Calculated properties

Cs1 Hf1 K1 Mo1 N4 (space group P2₁3, no. 198) | r2SCAN | ΔE_f: -0.94 eV per atom
Al2 B8 Zr5 (space group P6̄m2, no. 187) | r2SCAN | ΔE_f: -0.86 eV per atom